Calculated properties

r²SCAN+U predicts that Ba2CaV2Si4O14 in P1 has a computed band gap of 1.9 eV.
r2SCAN predicts that NbPd9Ga2 in P4/mmm has an interband ε2 (3 eV) of 18 and an interband ε2 (5 eV) of 6.4.
r2SCAN predicts that Ti4NiZn3 in P4/mmm has an electrons per atom (filled shells, Ti 3d) of 3.1, a band centre from the Fermi level (filled shells, Ti 3d) of -1.75 eV, an electrons per atom (filled shells, Ni 3d) of 8.8, a band centre from the Fermi level (filled shells, Ni 3d) of -2.55 eV, an electrons per atom (filled shells, Zn 3d) of 9.9 and a band centre from the Fermi level (filled shells, Zn 3d) of -7.47 eV.
r²SCAN+rVV10 gives C9H8N2 in Pc a mean electron effective mass of 8.40 m_e.
r2SCAN gives Nb3ZnN in Cmcm an interband ε2 (3 eV) of 17 and an interband ε2 (5 eV) of 9.2.
r²SCAN+U shifted to the HSE06 gap gives NaFeCr2O8 in C2/m a refractive index at long wavelengths of 2.17, an electronic permittivity of 4.69, a refractive index at 589 nm of 2.30, a birefringence at long wavelengths of 0.066, a birefringence at 589 nm of 0.100 and a Abbe number of 10.
r2SCAN predicts that VPt3 in Pm-3m has an elastic constant (C11) of 368 GPa, an elastic constant (C12) of 193 GPa and an elastic constant (C44) of 141 GPa.
r²SCAN+rVV10 predicts that tetragonal CsPb2Cl5 in I4/mcm has an elastic constant (C11) of 45.5 GPa, an elastic constant (C12) of 25.0 GPa, an elastic constant (C13) of 11.5 GPa, an elastic constant (C33) of 21.0 GPa, an elastic constant (C44) of 11.9 GPa and an elastic constant (C66) of 19.7 GPa.
r2SCAN gives CuMn4S8 in F-43m a reflectance (450 nm) of 39 %, a reflectance (550 nm) of 41 %, a reflectance (633 nm) of 39 % and a reflectance (650 nm) of 38 %.
r2SCAN predicts that YZn17Al in R3m has an interband ε2 (3 eV) of 16 and an interband ε2 (5 eV) of 3.6.
r2SCAN predicts that silver antimonate in C2/m has a distance to the next valence band of 0.18 eV.
r2SCAN gives DyPdSb in P63mc a colour CIELAB (L*) of 74, a colour CIELAB (a*) of -2, a colour CIELAB (b*) of -2 and a colour CIELAB (C*) of 3.